Crystal  System  Functional  Remark  Segregation energy relative to a substitutional site in bulk MoSi$_2$ (negative = favorable segregation) [eV]
Ti substituting for Mo at the coincidence interface of tetragonal MoSi2(110) with Ta-terminated WC-type TaN(0001)  substituting on the most compressed Mo site, one solute atom per 0.71 nm², matched at 4:9 surface cells, rotated by 0.1°, TaN strained by 2.8% and 2.5%  r2SCAN meta-GGA  not checked against measurements; an idealized interface, with no sites tried inside the TaN  -0.28